monoclinic In5N2As3 (C2), (001) biaxial strain, ε = -0.5% / DFT-PBEsol / unit-cell edge length a 12.31 Å / lattice constant b 5.617 Å / length of lattice vector c 8.792 Å / ρ 6.224 g/cc / average nearest-neighbor distance 2.313 Å / shortest center-to-vertex distance in the As coordination polyhedron 2.603 Å
trigonal Zn2SSe (P3m1), (0001) biaxial strain, ε∥ = -4.5%, ε⊥ = 0 / MS2 / mh* (harmonic average over directions) 0.366 m_e
orthorhombic WMo (Cmmm) / DFT-PBE / unit-cell edge length a 3.170 Å / lattice constant b 4.492 Å / length of lattice vector c 4.492 Å / ρ 14.52 g/cc / average nearest-neighbor distance 2.749 Å / shortest center-to-vertex distance in the W coordination polyhedron 2.749 Å
rhombohedral BeGeS3 (R3m), (0001) biaxial strain, ε = -1.6% / PBE+D3(BJ) / relative change in the (0001) interplanar spacing 0.597 %
cubic AgMgAuSn (F-43m) / revPBE / average DOS within approximately ±0.2 eV of the Fermi level 0.349 states/eV per atom / mean magnitude of the group velocity on the Fermi surface 8.753 10⁵ m/s
trigonal RuIrNi (P3m1) / DFT-PBEsol / average DOS within approximately ±0.2 eV of the Fermi level 1.413 states/eV per atom / mean magnitude of the group velocity on the Fermi surface 3.570 10⁵ m/s
monoclinic RhNiAl2 (C2/m) / DFT-PBEsol / lowest optical phonon frequency at Γ (imaginary shown as negative) 149.8 cm⁻¹
tetragonal Fe2PtCo (I4/mmm), at the lattice parameters of Fe2PtPd / DFT-PBE / net magnetic moment μ 1.90 Bohr magnetons per atom